Relaxed structures from a DFT study of these cases:
- an O vacancy with added 2 H near the interface of amorphous La2O3 on amorphous SiO2
- an O vacancy near the interface of amorphous La2O3 on amorphous SiO2

They can include metastable forms and reference structures, such as a clean host or a free molecule. Learned potentials proposed many of the starting structures, and made any amorphous part.

A periodic cell (H2La36O123Si35, charge +2), relaxed in r2SCAN:
196
Lattice="11 0 0 0 11 0 0 0 26.0342" pbc="T T T"
La 4.871 10.493 0.042
O 4.682 5.825 0.305
O 0.894 8.111 0.346
O 5.799 8.167 0.304
La 1.324 0.81 0.404
O 7.384 10.896 0.579
O 2.736 3.261 0.7
O 9.938 0.506 0.809
La 8.655 2.98 0.755
La 10.397 6.244 0.768
O 0.111 3.446 0.89
O 2.972 10.352 1.097
La 2.788 7.104 1.438
O 5.959 3.274 1.546
O 8.703 5.033 2.13
O 0.886 6.111 2.549
La 7.242 9.104 2.468
O 5.335 10.673 2.451
La 6.29 5.384 2.742
O 1.329 1.09 2.844
O 9.546 8.672 2.844
O 8.523 2.098 2.864
La 2.511 3.818 3.07
O 3.968 5.674 3.235
La 10.059 0.152 3.281
O 2.599 8.32 3.389
La 6.324 1.606 3.452
La 3.072 10.61 3.464
O 6.349 7.585 3.983
La 9.519 4.048 4.187
La 0.255 7.726 4.155
O 7.884 10.476 4.378
O 3.628 2.391 4.48
O 6.84 4.053 4.496
O 0.96 3.869 4.775
O 0.582 10.117 4.919
O 10.157 1.828 5.005
La 4.003 7.392 5.133
La 1.343 1.709 5.592
O 9.968 5.901 5.62
O 6.186 1.442 5.792
O 3.429 10.093 5.86
La 7.557 8.563 6.005
La 5.215 3.581 6.187
O 1.684 7.533 6.168
La 8.428 1.1 6.364
O 3.725 5.43 6.465
La 1.289 5.248 6.672
O 5.496 8.16 6.911
La 1.447 9.679 7.044
La 5.008 10.664 7.546
O 1.572 2.88 7.564
O 8.75 3.147 7.573
O 7.473 10.373 7.573
O 10.61 0.36 7.727
La 8.804 5.655 7.827
O 8.867 7.964 7.844
O 6.416 5.031 8.04
H 3.322 5.206 8.03
O 5.086 2.166 8.28
O 10.961 5.184 8.61
O 2.853 10.932 8.597
La 5.048 6.782 8.876
La 10.595 2.623 8.983
O 3.005 5.314 8.976
La 9.351 9.902 9.126
La 7.041 3.032 9.291
La 3.086 2.445 9.371
O 4.932 9.058 9.755
O 8.868 1.385 10.017
O 8.544 4.686 10.171
O 0.313 8.902 10.426
La 1.099 5.746 10.498
O 1.117 3.49 10.704
La 2.729 9.903 10.772
O 6.015 6.586 11.128
H 3.084 7.212 11.099
O 2.611 1.117 11.194
O 8.473 9.807 11.337
O 6.486 2.328 11.547
O 4.106 3.711 11.5
La 6.324 8.873 11.636
La 8.514 1.134 12.22
La 8.041 5.37 12.189
Si 5.335 3.094 12.374
O 4.793 10.485 12.4
O 10.638 6.256 12.606
La 10.318 8.799 12.568
La 1.966 2.587 12.711
La 4.335 6.011 12.828
O 0.005 1.378 12.986
O 1.61 9.605 13.04
O 5.964 4.378 13.149
O 1.933 5.115 13.066
O 8.841 3.344 13.219
O 8.188 7.652 13.295
O 4.596 2.033 13.401
Si 4.723 0.419 13.695
Si 0.568 5.627 13.79
O 5.697 7.66 13.851
O 9.487 10.624 13.984
Si 10.594 0.709 14.421
O 3.334 0.156 14.492
Si 2.073 10.124 14.489
O 6.107 0.253 14.567
O 10.817 4.41 14.579
Si 7.157 7.733 14.559
Si 9.484 3.441 14.691
O 0.953 6.788 14.895
O 0.867 0.005 15.173
O 9.962 1.987 15.258
O 3.532 6.28 15.39
O 2.542 8.828 15.357
O 7.352 9.094 15.416
O 7.476 6.513 15.589
O 8.34 4.059 15.673
Si 2.241 7.3 15.737
Si 6.696 10.482 15.887
O 5.678 4.733 16.139
Si 7.28 5.099 16.332
Si 4.258 5.352 16.587
O 7.789 0.379 16.677
O 3.142 4.227 16.926
O 5.439 10.21 16.868
O 2.095 7.247 17.347
O 0.963 2.854 17.698
O 4.489 6.347 17.84
O 7.62 5.136 17.926
Si 8.27 1.116 18.033
O 9.88 1.303 18.091
O 7.553 2.562 18.186
Si 2.378 3.487 18.155
Si 3.343 7.37 18.398
Si 5.183 9.836 18.415
O 3.915 8.855 18.491
O 3.392 2.331 18.637
Si 10.75 2.514 18.73
O 9.758 3.793 18.908
Si 8.138 3.918 18.87
O 6.526 9.122 19.026
O 4.831 0.181 19.245
O 1.957 4.518 19.342
O 7.863 0.304 19.362
Si 3.751 1.244 19.775
O 2.88 6.9 19.847
Si 7.587 9.867 20.01
O 2.416 0.457 20.242
O 0.381 2.127 20.181
O 9.021 9.149 20.28
O 7.595 4.066 20.39
Si 2.497 5.486 20.516
Si 1.088 0.946 21.045
O 4.378 2.092 21.017
O 3.821 4.753 21.076
O 0.352 8.178 21.227
O 0.008 10.765 21.164
Si 10.25 9.358 21.341
O 6.778 10.062 21.395
O 1.475 5.877 21.724
Si 4.373 3.469 21.856
Si 7.421 3.828 21.969
Si 1.343 7.42 22.263
O 2.885 7.994 22.305
O 5.847 3.819 22.383
O 1.63 1.476 22.482
O 8.007 2.39 22.481
O 8.07 5.057 22.788
O 9.574 9.337 22.804
Si 6.3 10.029 22.903
O 3.483 3.274 23.208
O 4.761 9.602 23.19
Si 3.866 8.283 23.536
O 6.386 0.509 23.563
Si 2.435 2.109 23.731
Si 7.546 1.634 23.849
O 0.814 7.682 23.772
O 7.18 8.973 23.755
O 4.868 7.093 23.975
Si 8.759 8.679 24.002
O 8.995 7.1 24.172
Si 8.284 5.636 24.277
O 8.8 0.857 24.542
O 1.299 2.89 24.633
O 3.326 1.229 24.758
O 0.913 10.257 24.759
O 6.956 2.666 24.922
O 3.009 8.61 24.89
Si 1.304 8.745 24.957
O 6.864 5.885 25.074
O 9.215 4.767 25.222
Si 5.579 6.84 25.438
O 9.154 9.331 25.43
La 4.888 3.566 25.617
O 1.491 5.436 25.826
Si 8.818 10.871 25.875
Si 1.377 3.857 25.992

A periodic cell (H2La36O123Si35, charge +1, net moment 1 μB), relaxed in r2SCAN:
196
Lattice="11 0 0 0 11 0 0 0 26.0342" pbc="T T T"
Si 1.336 3.929 0.043
O 4.581 5.792 0.076
La 4.862 10.478 0.071
O 5.731 8.126 0.288
La 1.313 0.91 0.449
O 0.907 8.207 0.363
O 7.386 10.877 0.594
O 9.943 0.485 0.822
La 8.683 3.009 0.785
O 2.705 3.394 0.814
O 0.087 3.351 0.898
La 10.295 6.437 0.89
O 2.978 10.489 1.103
La 2.781 7.032 1.365
O 6.049 3.26 1.535
O 8.728 4.993 2.216
La 7.24 9.011 2.421
O 5.354 10.579 2.462
O 0.878 6.11 2.582
O 9.514 8.343 2.574
La 6.375 5.321 2.76
O 1.289 1.069 2.922
O 8.544 2.069 2.893
O 4.027 5.713 2.968
La 10.048 0.123 3.273
La 2.596 3.832 3.286
La 6.281 1.561 3.419
O 2.653 8.297 3.37
La 3.049 10.62 3.492
O 6.377 7.513 3.98
La 0.235 7.677 4.143
O 4.008 2.294 4.161
La 9.503 3.955 4.282
O 7.937 10.226 4.421
O 6.886 4.062 4.56
O 0.472 9.982 4.81
O 0.903 3.742 4.897
La 3.977 7.157 4.961
O 10.087 1.683 5.06
O 3.532 4.983 5.719
O 9.862 5.909 5.732
O 6.281 1.366 5.792
La 1.232 1.557 5.77
La 7.47 8.462 5.968
O 3.061 10.692 5.958
O 1.769 7.395 6.075
La 5.233 3.429 6.166
La 8.435 0.928 6.447
H 10.016 7.391 6.713
La 1.374 5.173 6.775
O 5.298 8.124 6.821
La 1.227 9.472 7.046
O 9.725 8.203 7.197
O 8.696 3.108 7.557
O 7.485 10.124 7.624
La 4.806 10.518 7.606
O 1.522 2.833 7.707
O 10.61 0.323 7.776
La 8.662 5.481 7.881
O 6.202 4.849 8.091
O 4.935 1.947 8.312
O 10.804 5.198 8.62
O 2.727 10.056 8.635
O 2.826 5.498 8.974
La 4.885 6.75 8.95
La 10.553 2.667 9.123
La 9.35 9.82 9.212
La 6.957 2.805 9.261
La 3.146 2.999 9.4
O 5.014 9.047 9.805
O 8.814 1.282 10.011
O 8.472 4.425 10.12
La 0.995 6.013 10.432
O 0.114 8.592 10.485
O 1.068 3.645 10.723
La 2.831 9.959 10.849
O 2.6 1.271 10.932
O 5.87 6.511 11.185
H 3.043 7.338 11.214
O 8.5 9.856 11.433
O 6.475 2.396 11.58
O 4.112 3.802 11.582
La 6.37 8.806 11.608
La 7.982 5.338 12.082
La 8.48 1.126 12.263
Si 5.341 3.151 12.44
O 4.887 10.556 12.374
La 1.931 2.622 12.608
O 10.606 6.238 12.652
La 10.252 8.739 12.65
La 4.277 6.039 12.882
O 10.971 1.424 12.975
O 1.559 9.668 13.045
O 1.924 5.106 13.149
O 8.822 3.385 13.224
O 5.971 4.411 13.236
O 8.137 7.595 13.321
O 4.577 2.061 13.413
Si 4.758 0.45 13.691
Si 0.546 5.625 13.827
O 5.647 7.711 13.884
O 9.494 10.658 14.03
Si 10.59 0.763 14.425
O 3.369 0.131 14.462
Si 2.055 10.169 14.485
O 6.127 0.318 14.592
O 10.784 4.438 14.647
Si 7.109 7.744 14.579
Si 9.447 3.484 14.702
O 0.92 6.814 14.922
O 0.894 0.109 15.171
O 9.927 2.025 15.263
O 3.504 6.337 15.432
O 2.48 8.871 15.372
O 7.35 9.128 15.399
O 8.294 4.096 15.683
O 7.409 6.568 15.662
Si 2.199 7.342 15.762
Si 6.709 10.513 15.893
O 5.639 4.759 16.185
Si 7.243 5.131 16.358
Si 4.231 5.408 16.62
O 7.808 0.394 16.693
O 5.452 10.246 16.88
O 3.108 4.296 16.97
O 2.068 7.307 17.375
O 0.957 2.899 17.737
O 4.472 6.41 17.867
Si 8.274 1.154 18.038
O 7.601 5.168 17.951
O 9.884 1.337 18.12
O 7.556 2.6 18.175
Si 2.362 3.545 18.197
Si 3.323 7.432 18.416
Si 5.176 9.889 18.427
O 3.9 8.918 18.503
O 3.386 2.392 18.663
Si 10.743 2.554 18.762
O 9.749 3.831 18.927
Si 8.129 3.949 18.882
O 6.51 9.175 19.055
O 4.823 0.24 19.248
O 7.844 0.363 19.372
O 1.943 4.567 19.394
Si 3.758 1.309 19.8
O 2.864 6.961 19.866
Si 7.577 9.929 20.025
O 0.371 2.176 20.217
O 2.428 0.528 20.288
O 9.018 9.218 20.273
O 7.594 4.08 20.404
Si 2.501 5.548 20.55
O 4.404 2.161 21.026
Si 1.094 1.008 21.088
O 3.841 4.824 21.083
O 0.312 8.214 21.235
O 0.029 10.81 21.185
Si 10.238 9.419 21.346
O 6.784 10.139 21.414
O 1.49 5.946 21.764
Si 4.392 3.538 21.87
Si 7.441 3.841 21.988
Si 1.324 7.496 22.28
O 2.848 8.114 22.283
O 5.868 3.877 22.396
O 1.623 1.551 22.524
O 8.008 2.388 22.477
O 8.141 5.032 22.811
O 9.54 9.423 22.796
Si 6.286 10.103 22.916
O 3.486 3.348 23.205
O 4.736 9.704 23.16
Si 3.849 8.38 23.502
O 6.372 0.571 23.595
Si 2.437 2.202 23.766
O 0.806 7.779 23.785
O 7.156 9.038 23.766
Si 7.555 1.674 23.872
O 4.876 7.193 23.872
Si 8.738 8.721 23.98
O 8.985 7.144 24.076
Si 8.302 5.679 24.283
O 8.795 0.873 24.563
O 1.333 2.996 24.677
O 3.347 1.344 24.796
O 0.934 10.354 24.768
O 6.991 2.735 24.923
O 3.017 8.681 24.879
O 6.859 5.951 25.012
Si 1.306 8.838 24.977
O 9.204 4.883 25.312
Si 5.534 6.846 25.341
O 9.154 9.337 25.417
La 4.857 3.514 25.67
O 1.355 5.506 25.893
Si 8.818 10.873 25.885

A periodic cell (H2La36O123Si35, charge -1, net moment 1 μB), relaxed in r2SCAN:
196
Lattice="11 0 0 0 11 0 0 0 26.0342" pbc="T T T"
Si 1.34 3.92 0.03
O 4.6 5.694 0.074
La 4.872 10.485 0.09
O 5.766 8.021 0.346
O 0.92 8.186 0.342
La 1.379 0.878 0.475
O 7.449 10.816 0.614
O 10.004 0.446 0.781
La 8.706 3.018 0.776
O 2.689 3.348 0.793
O 0.101 3.349 0.901
La 10.336 6.426 0.927
O 2.96 10.332 1.1
La 2.824 7.055 1.367
O 6.26 3.36 1.524
O 8.791 5 2.214
La 7.245 8.962 2.413
O 5.38 10.451 2.506
O 0.931 6.094 2.6
O 9.555 8.31 2.593
La 6.435 5.35 2.739
O 8.577 2.005 2.843
O 1.323 0.979 2.943
O 4.065 5.723 2.957
La 2.627 3.847 3.243
La 10.049 0.043 3.255
La 6.291 1.551 3.281
O 2.657 8.275 3.398
La 3.123 10.567 3.464
O 6.391 7.5 4.015
O 4.087 2.366 4.119
La 0.21 7.594 4.224
La 9.542 3.905 4.268
O 7.968 10.244 4.37
O 6.96 4.048 4.517
O 0.98 3.659 4.856
O 0.37 9.89 4.91
O 10.109 1.637 5.017
La 4.004 7.166 4.961
O 6.248 1.336 5.703
La 1.238 1.499 5.725
O 3.577 5 5.717
O 10.042 5.761 5.655
O 3.044 10.656 5.914
La 7.439 8.549 5.99
La 5.288 3.435 6.07
O 1.805 7.393 6.143
La 8.409 0.972 6.393
La 1.405 5.126 6.723
O 5.257 8.171 6.839
La 1.256 9.472 7.082
O 8.721 3.129 7.466
O 9.136 8.043 7.498
La 4.831 10.592 7.574
O 10.564 0.259 7.728
O 1.522 2.791 7.678
O 7.357 10.276 7.653
La 8.817 5.712 7.816
O 6.315 5.041 8.044
O 4.971 2.063 8.235
O 10.899 5.212 8.591
O 2.743 10.277 8.616
La 4.851 6.739 8.886
O 2.862 5.436 8.977
La 10.524 2.703 9.054
La 9.275 9.771 9.118
La 7.007 2.968 9.165
La 3.133 2.917 9.372
O 5.002 9.022 9.771
O 8.799 1.384 9.956
O 8.583 4.458 10.075
La 1.042 5.961 10.414
H 8.531 7.411 10.432
O 0.306 8.776 10.419
O 1.072 3.629 10.712
La 2.751 9.925 10.807
O 2.626 1.253 10.981
O 5.866 6.505 11.132
H 3.045 7.32 11.175
O 8.456 9.967 11.394
O 6.464 2.443 11.483
La 6.395 8.804 11.543
O 4.092 3.817 11.556
La 8.027 5.434 11.973
La 8.476 1.2 12.167
Si 5.348 3.172 12.382
O 4.884 10.519 12.364
La 10.223 8.78 12.504
La 1.946 2.626 12.6
O 10.643 6.284 12.629
La 4.3 6.043 12.83
O 10.973 1.442 12.938
O 1.526 9.65 13.046
O 1.937 5.121 13.149
O 8.828 3.454 13.182
O 5.974 4.424 13.192
O 8.168 7.636 13.338
O 4.609 2.061 13.358
Si 4.741 0.449 13.647
Si 0.559 5.657 13.811
O 5.665 7.71 13.855
O 9.479 10.671 13.979
O 3.33 0.171 14.408
Si 10.566 0.777 14.374
Si 2.028 10.19 14.463
O 6.079 0.321 14.597
O 10.779 4.481 14.635
Si 7.117 7.76 14.563
Si 9.444 3.52 14.656
O 0.937 6.83 14.925
O 0.869 0.134 15.148
O 9.912 2.052 15.211
O 3.521 6.372 15.421
O 2.483 8.913 15.378
O 7.324 9.134 15.412
O 8.296 4.109 15.67
O 7.403 6.588 15.664
Si 2.213 7.375 15.745
Si 6.679 10.52 15.879
O 5.64 4.765 16.164
Si 7.244 5.142 16.334
Si 4.237 5.428 16.594
O 7.783 0.405 16.671
O 3.115 4.314 16.949
O 5.436 10.253 16.889
O 2.081 7.327 17.363
O 0.967 2.907 17.695
O 7.585 5.167 17.936
O 4.482 6.415 17.855
Si 8.27 1.155 18.009
O 9.88 1.348 18.063
O 7.548 2.596 18.165
Si 2.373 3.546 18.166
Si 3.33 7.43 18.409
Si 5.179 9.89 18.433
O 3.908 8.914 18.525
O 3.393 2.382 18.619
Si 10.741 2.563 18.704
O 9.751 3.844 18.861
Si 8.127 3.949 18.859
O 6.517 9.178 19.054
O 4.823 0.239 19.256
O 7.87 0.356 19.346
O 1.956 4.547 19.38
Si 3.749 1.314 19.779
O 2.861 6.941 19.847
Si 7.596 9.929 20.017
O 2.408 0.541 20.249
O 0.35 2.182 20.163
O 9.033 9.203 20.247
O 7.629 4.062 20.391
Si 2.498 5.534 20.542
Si 1.073 1.025 21.049
O 4.384 2.169 20.999
O 3.836 4.822 21.091
O 0.016 10.819 21.136
O 0.345 8.229 21.214
Si 10.252 9.416 21.327
O 6.817 10.149 21.407
O 1.462 5.932 21.732
Si 4.389 3.53 21.875
Si 7.459 3.795 21.976
Si 1.335 7.483 22.271
O 2.878 8.043 22.276
O 8.012 2.328 22.434
O 5.881 3.849 22.352
O 1.579 1.594 22.472
O 8.171 4.969 22.804
O 9.549 9.428 22.767
Si 6.291 10.092 22.907
O 4.748 9.657 23.1
O 3.487 3.322 23.198
Si 3.874 8.337 23.503
O 6.356 0.562 23.581
Si 2.401 2.197 23.744
O 0.803 7.774 23.762
O 7.172 9.04 23.755
Si 7.576 1.635 23.856
O 4.901 7.167 23.902
Si 8.754 8.701 23.949
O 8.989 7.125 23.957
Si 8.335 5.662 24.262
O 8.797 0.794 24.527
O 1.31 3.009 24.648
O 3.271 1.275 24.73
O 0.937 10.341 24.749
O 3.016 8.657 24.847
O 7.06 2.731 24.881
O 6.905 5.937 24.993
Si 1.315 8.829 24.965
O 9.267 4.905 25.291
Si 5.552 6.763 25.372
O 9.188 9.284 25.391
La 4.882 3.32 25.751
O 1.383 5.499 25.898
Si 8.862 10.825 25.876

A periodic cell (H2La36O123Si35, charge +2), relaxed in r2SCAN:
196
Lattice="11 0 0 0 11 0 0 0 26.0342" pbc="T T T"
La 4.854 10.494 0.009
Si 1.373 3.887 0.053
O 4.606 5.797 0.117
O 5.744 8.136 0.275
O 0.897 8.162 0.344
La 1.315 0.859 0.462
O 7.389 10.888 0.564
O 9.941 0.49 0.817
La 8.672 2.977 0.758
O 2.727 3.329 0.827
La 10.371 6.318 0.811
O 0.094 3.403 0.925
O 2.986 10.428 1.093
La 2.809 7.08 1.365
O 6.071 3.274 1.538
O 8.742 5.019 2.175
La 7.225 9.037 2.353
O 5.368 10.612 2.427
O 0.909 6.103 2.561
O 9.508 8.539 2.704
La 6.397 5.325 2.755
O 8.557 2.078 2.878
O 1.291 0.989 2.954
O 4.052 5.754 2.977
La 10.019 0.077 3.284
La 2.643 3.87 3.269
La 6.307 1.564 3.428
O 2.641 8.321 3.391
La 3.122 10.63 3.466
O 6.369 7.55 3.956
La 0.238 7.676 4.126
O 4.021 2.305 4.161
La 9.569 3.955 4.197
O 7.843 10.337 4.397
O 6.916 4.058 4.572
O 0.937 3.732 4.852
O 0.348 9.958 4.939
La 3.98 7.179 4.966
O 10.076 1.712 5.077
La 1.24 1.557 5.709
O 3.537 5.007 5.712
O 9.932 5.885 5.691
O 6.218 1.352 5.841
La 7.439 8.539 5.883
O 3.058 10.671 5.953
O 1.756 7.417 6.103
La 5.24 3.46 6.165
La 8.399 0.983 6.435
La 1.362 5.171 6.742
H 9.943 7.422 6.835
O 5.321 8.162 6.826
La 1.286 9.495 7.062
O 9.425 8.034 7.403
O 8.657 3.114 7.603
O 7.486 10.161 7.637
La 4.852 10.587 7.594
O 1.538 2.826 7.676
O 10.597 0.341 7.842
La 8.655 5.461 7.785
O 6.206 4.961 8.074
O 4.971 2.022 8.351
O 10.788 5.159 8.583
O 2.78 10.099 8.655
O 2.806 5.524 8.97
La 4.816 6.798 8.958
La 10.577 2.654 9.091
La 9.335 9.915 9.2
La 6.948 2.914 9.326
La 3.136 3.032 9.394
O 5.083 9.089 9.814
O 8.811 1.343 10.057
O 8.404 4.64 10.124
La 0.944 6.024 10.407
O 10.968 8.468 10.464
O 1.044 3.653 10.712
O 2.607 1.313 10.938
La 2.905 10.035 10.866
O 5.943 6.581 11.148
H 3.073 7.371 11.138
O 8.466 9.829 11.405
O 6.487 2.447 11.633
O 4.12 3.839 11.578
La 6.339 8.858 11.688
La 7.981 5.34 12.178
La 8.463 1.129 12.292
O 4.883 10.624 12.386
Si 5.326 3.189 12.469
La 1.901 2.659 12.611
O 10.566 6.235 12.668
La 10.245 8.736 12.654
La 4.258 6.074 12.862
O 10.982 1.401 12.984
O 1.572 9.658 13.009
O 1.917 5.152 13.1
O 8.835 3.363 13.237
O 5.94 4.461 13.263
O 8.12 7.62 13.327
O 4.553 2.107 13.441
Si 4.74 0.498 13.721
Si 0.543 5.629 13.819
O 5.634 7.712 13.895
O 9.472 10.654 14.017
Si 10.588 0.738 14.43
O 3.342 0.146 14.457
Si 2.055 10.145 14.464
O 6.113 0.345 14.607
O 10.828 4.398 14.617
Si 7.096 7.752 14.597
Si 9.474 3.466 14.713
O 0.916 6.804 14.921
O 0.871 0.038 15.167
O 9.94 2.004 15.272
O 2.515 8.837 15.318
O 3.504 6.298 15.413
O 7.324 9.143 15.399
O 8.326 4.114 15.675
O 7.411 6.566 15.657
Si 2.212 7.321 15.749
Si 6.693 10.529 15.909
O 5.659 4.741 16.184
Si 7.256 5.128 16.362
Si 4.24 5.378 16.611
O 7.805 0.394 16.702
O 5.431 10.264 16.883
O 3.122 4.262 16.96
O 2.079 7.303 17.359
O 0.959 2.877 17.735
O 4.476 6.392 17.848
O 7.62 5.168 17.949
Si 8.274 1.149 18.053
O 9.883 1.327 18.132
O 7.561 2.599 18.175
Si 2.369 3.518 18.191
Si 3.332 7.414 18.407
Si 5.175 9.88 18.429
O 3.907 8.899 18.498
O 3.389 2.366 18.668
Si 10.749 2.542 18.77
O 9.756 3.821 18.935
Si 8.136 3.945 18.885
O 6.523 9.165 19.025
O 4.824 0.217 19.27
O 7.837 0.358 19.384
O 1.949 4.55 19.377
Si 3.753 1.286 19.81
O 2.873 6.937 19.855
Si 7.581 9.908 20.012
O 0.38 2.168 20.224
O 2.421 0.503 20.291
O 9.024 9.205 20.261
O 7.583 4.08 20.399
Si 2.498 5.527 20.54
O 4.39 2.138 21.042
Si 1.092 0.991 21.091
O 3.825 4.798 21.098
O 0.329 8.212 21.216
O 0.015 10.805 21.193
Si 10.242 9.403 21.336
O 6.777 10.082 21.401
O 1.48 5.929 21.746
Si 4.38 3.516 21.882
Si 7.428 3.84 21.98
Si 1.33 7.479 22.26
O 2.86 8.083 22.279
O 5.857 3.862 22.402
O 1.626 1.523 22.532
O 8.006 2.393 22.473
O 8.117 5.046 22.795
O 9.547 9.379 22.789
Si 6.299 10.06 22.907
O 3.488 3.318 23.23
O 4.748 9.67 23.183
Si 3.856 8.342 23.502
O 6.395 0.533 23.576
Si 2.444 2.159 23.774
O 0.807 7.756 23.768
O 7.167 8.994 23.761
Si 7.557 1.657 23.855
O 4.879 7.155 23.881
Si 8.751 8.695 23.984
O 9.006 7.12 24.128
Si 8.301 5.657 24.276
O 8.812 0.879 24.549
O 1.337 2.933 24.707
O 3.357 1.292 24.799
O 0.935 10.327 24.779
O 6.971 2.697 24.918
O 3.014 8.647 24.875
O 6.869 5.926 25.032
Si 1.304 8.806 24.962
O 9.212 4.82 25.268
Si 5.55 6.837 25.35
O 9.159 9.336 25.413
La 4.872 3.526 25.663
O 1.435 5.463 25.873
Si 8.828 10.874 25.866

A periodic cell (H2La36O123Si35), relaxed in r2SCAN:
196
Lattice="11 0 0 0 11 0 0 0 26.0342" pbc="T T T"
Si 1.334 3.939 0.042
O 4.548 5.788 0.028
La 4.875 10.461 0.103
O 5.711 8.113 0.282
La 1.321 0.919 0.45
O 0.908 8.221 0.361
O 7.389 10.871 0.599
O 9.947 0.489 0.81
La 8.685 3.022 0.799
O 2.699 3.396 0.812
O 0.083 3.35 0.884
La 10.29 6.455 0.919
O 2.976 10.488 1.098
La 2.78 7.037 1.371
O 6.056 3.27 1.529
O 8.735 4.989 2.229
O 9.52 8.299 2.546
La 7.255 9.011 2.479
O 5.352 10.57 2.465
O 0.88 6.121 2.593
La 6.383 5.332 2.775
O 1.289 1.082 2.889
O 8.541 2.071 2.886
O 4.033 5.714 2.943
La 10.062 0.138 3.265
La 2.596 3.838 3.304
La 6.277 1.568 3.417
O 2.669 8.298 3.365
La 3.031 10.622 3.506
O 6.384 7.5 4
O 4.005 2.282 4.142
La 0.226 7.678 4.169
La 9.491 3.959 4.321
O 7.97 10.2 4.422
O 6.881 4.074 4.556
O 0.508 9.99 4.765
O 0.899 3.747 4.91
O 10.099 1.684 5.033
La 3.98 7.159 4.96
O 3.537 4.968 5.683
O 9.855 5.934 5.728
O 6.32 1.397 5.753
La 1.23 1.554 5.792
O 3.07 10.69 5.944
La 7.47 8.429 6.046
O 1.784 7.391 6.071
La 5.238 3.418 6.177
La 8.46 0.897 6.436
H 10.032 7.41 6.7
La 1.399 5.17 6.79
O 5.274 8.113 6.818
La 1.221 9.479 7.046
O 9.809 8.276 7.124
O 8.713 3.064 7.536
O 7.462 10.133 7.618
La 4.792 10.486 7.636
O 10.643 0.358 7.71
O 1.549 2.831 7.704
La 8.68 5.465 7.919
O 6.203 4.782 8.087
O 4.932 1.914 8.29
O 10.826 5.169 8.612
O 2.707 10.101 8.622
O 2.83 5.458 8.973
La 4.929 6.724 8.95
La 10.559 2.632 9.107
La 6.976 2.747 9.233
La 9.359 9.794 9.246
La 3.163 2.959 9.406
O 4.967 9.013 9.787
O 8.836 1.251 9.993
O 8.505 4.32 10.11
La 1.003 5.936 10.448
O 0.229 8.854 10.486
O 1.077 3.626 10.732
La 2.721 9.908 10.841
O 2.584 1.246 10.939
O 5.815 6.49 11.195
H 2.974 7.306 11.271
O 8.489 9.898 11.459
O 6.463 2.354 11.559
O 4.109 3.778 11.58
La 6.372 8.787 11.563
La 7.996 5.374 12.004
La 8.498 1.145 12.252
Si 5.35 3.131 12.427
O 4.857 10.516 12.377
La 1.956 2.591 12.62
La 10.236 8.747 12.625
O 10.645 6.245 12.661
La 4.284 6.018 12.89
O 10.976 1.432 12.991
O 1.536 9.664 13.092
O 8.834 3.417 13.212
O 5.984 4.388 13.218
O 1.93 5.062 13.198
O 8.143 7.59 13.333
O 4.582 2.042 13.403
Si 4.747 0.427 13.678
Si 0.556 5.622 13.85
O 5.647 7.702 13.89
O 9.497 10.661 14.045
Si 10.585 0.773 14.437
O 3.36 0.139 14.476
Si 2.043 10.183 14.516
O 6.114 0.304 14.589
Si 7.108 7.74 14.576
Si 9.435 3.502 14.696
O 10.761 4.469 14.689
O 0.934 6.818 14.94
O 0.891 0.139 15.201
O 9.91 2.04 15.262
O 2.47 8.897 15.425
O 7.349 9.12 15.41
O 3.512 6.363 15.454
O 8.271 4.086 15.688
O 7.404 6.574 15.677
Si 2.201 7.358 15.78
Si 6.702 10.506 15.885
O 5.63 4.762 16.193
Si 7.236 5.133 16.356
Si 4.229 5.422 16.629
O 7.796 0.395 16.689
O 5.45 10.24 16.883
O 3.101 4.312 16.977
O 2.066 7.306 17.396
O 0.959 2.899 17.74
O 4.474 6.41 17.888
Si 8.269 1.155 18.027
O 7.594 5.169 17.953
O 9.88 1.339 18.113
O 7.551 2.6 18.176
Si 2.36 3.554 18.2
Si 3.323 7.434 18.43
Si 5.175 9.891 18.428
O 3.899 8.921 18.52
O 3.388 2.404 18.666
Si 10.739 2.553 18.756
O 9.748 3.832 18.919
Si 8.126 3.95 18.878
O 6.507 9.178 19.064
O 4.822 0.246 19.245
O 7.845 0.367 19.365
O 1.934 4.569 19.402
Si 3.759 1.316 19.798
O 2.862 6.964 19.879
Si 7.578 9.937 20.025
O 0.361 2.174 20.214
O 2.426 0.537 20.282
O 9.018 9.223 20.267
O 7.6 4.081 20.403
Si 2.498 5.549 20.557
O 4.409 2.163 21.024
Si 1.093 1.012 21.087
O 3.842 4.824 21.078
O 0.3 8.209 21.236
O 0.036 10.806 21.181
Si 10.235 9.421 21.346
O 6.793 10.157 21.416
O 1.489 5.946 21.772
Si 4.395 3.541 21.868
Si 7.446 3.84 21.987
Si 1.318 7.499 22.284
O 2.835 8.126 22.276
O 5.871 3.882 22.388
O 1.621 1.562 22.518
O 8.008 2.385 22.472
O 8.149 5.027 22.811
O 9.529 9.436 22.789
Si 6.277 10.123 22.914
O 4.726 9.719 23.13
O 3.486 3.355 23.198
Si 3.844 8.397 23.49
O 6.355 0.591 23.589
Si 2.436 2.212 23.764
O 4.877 7.213 23.848
O 0.8 7.784 23.786
O 7.146 9.063 23.77
Si 7.551 1.68 23.874
O 8.965 7.155 24.045
Si 8.727 8.732 23.976
Si 8.295 5.688 24.28
O 8.784 0.862 24.554
O 1.333 3.014 24.666
O 3.344 1.353 24.79
O 0.932 10.362 24.753
O 6.997 2.747 24.918
O 3.015 8.69 24.867
O 6.843 5.955 24.991
Si 1.304 8.849 24.976
O 9.195 4.908 25.319
Si 5.516 6.845 25.322
O 9.156 9.338 25.41
La 4.853 3.51 25.684
O 1.351 5.515 25.897
Si 8.817 10.872 25.886
